| formula | symmetry | system | functional | result |
|---|---|---|---|---|
| wurtzite GaP | - | +2.4% strain along the [11-20] axis, no transverse cell relaxation | GFN1-xTB (tight binding) | strain-induced change in total energy 4.822 meV/atom; uniaxial tensile stress (negative in compression) 2.793 GPa |
| TaTi2C2Si | P3m1 | +3% shear strain between [1-100] and [11-20] | PBEsol | strain-induced change in total energy 4.053 meV/atom; shear stress τ 3.662 GPa |
| SnGeTe2 | Pmn21, orthorhombic | -2.25% isotropic strain within the (010) plane | rVV10 | strain-induced change in total energy 7.797 meV/atom; average in-plane stress (tensile positive) -1.740 GPa |
| WO3 | P4/nmm | -3% biaxial strain in the (110) plane | MACE-MPA-0 (machine-learned potential) | strain-induced change in total energy 43.16 meV/atom; average in-plane stress (tensile positive) -18.03 GPa |
| TiHfO4 | Pc, monoclinic | +3.6% strain applied along the [010] axis | MACE-MPA-0 (machine-learned potential) | strain-induced change in total energy 8.295 meV/atom; uniaxial tensile stress (negative in compression) 6.156 GPa |
| Ge5Si3 | Cm, monoclinic | +3% biaxial (001) strain at constant perpendicular cell length | PET-MAD-S 1.6 (machine-learned potential) | strain-induced change in total energy 20.46 meV/atom; average in-plane stress (tensile positive) 4.673 GPa |
| PtSnSe2S2 | - | two-dimensional (2D) nanosheet, +3% in-plane biaxial strain | PBE | strain-induced change in total energy 19.92 meV/atom; average in-plane stress σ2D (+ tensile, − compressive) 2.502 N/m |
| VHfO4 | Pc, monoclinic | -1.5% isotropic strain within the (010) plane | SevenNet-0 (machine-learned potential) | strain-induced change in total energy 3.801 meV/atom; average in-plane stress (tensile positive) -3.768 GPa |